First-principles data

## WScN3 in R3c, No. 161
DFT (r2SCAN) results
nitrogen electric field gradient (Vzz): -1.82 ×10²¹ V/m²
asymmetry parameter of the electric field gradient at N: 0.41
magnitude of the N quadrupole coupling constant: 0.902 MHz
highest-frequency N NQR line: 0.769 MHz

## Ni3Li2O6 in P-1, No. 2
r²SCAN+U results
first-neighbor distance r(Ni–O): 1.87 Å
first-neighbor distance r(Li–O): 2.02 Å

## ordered Hf0.875Ti0.125O2 in P-1, No. 2
DFT (r2SCAN) results
mean Bader charge on hafnium atoms: 2.73 e
mean Bader charge on titanium atoms: 2.36 e
mean Bader charge on oxygen atoms: -1.34 e

## Mg3BeAl8O16 in P63mc
hybrid DFT (HSE06) results
calculated band gap Eg: 7.35 eV

## Tl2PbNb2O7 in C2/m
r²SCAN+rVV10 results
ΔE(VB1–VB2): 0.25 eV

## IrNi4Co5 in P1, No. 1
DFT (r2SCAN) results
C24: -22.4 GPa
C25: 6.2 GPa
C26: -0.6 GPa
C34: -1.6 GPa
C35: 8.3 GPa
C36: -1.3 GPa

## C4H10BClN2O in P-1, No. 2
r²SCAN+rVV10 shifted to the HSE06 gap results
n∞: 1.60
ε_inf: 2.55
refractive index at a wavelength of 589 nm: 1.61
birefringence Δn at long wavelengths: 0.151
optical anisotropy Δn (589 nm): 0.160
Vd: 60

## InRh4MgSc2 in R-3m, No. 166
DFT (r2SCAN) results
average interband dielectric loss factor ε″ over the 800–2500 nm band: 41

## C18H17FO2S in P-1, No. 2
r²SCAN+rVV10 results
sulfur electric field gradient (Vzz): -19.5 ×10²¹ V/m²
asymmetry parameter of the electric field gradient at S: 0.14
magnitude of the S quadrupole coupling constant: 32.8 MHz
highest-frequency S NQR line: 16.4 MHz
fluorine electric field gradient (Vzz): 27.3 ×10²¹ V/m²
asymmetry parameter of the electric field gradient at F: 0.18

## C6H18AsCl2NSi2 in P-1
r²SCAN+rVV10 results
mean Bader charge on nitrogen atoms: -2.02 e
mean Bader charge on hydrogen atoms: 0.03 e
mean Bader charge on silicon atoms: 2.99 e
mean Bader charge on carbon atoms: -0.81 e
mean Bader charge on arsenic atoms: 1.42 e
mean Bader charge on chlorine atoms: -0.52 e

## In4Ge in C2/m, No. 12
DFT (r2SCAN) results
V/N: 25.2 A^3/atom

## TaRuS4 in Pmn21
r²SCAN+rVV10 results
formation energy: -0.89 eV atom⁻¹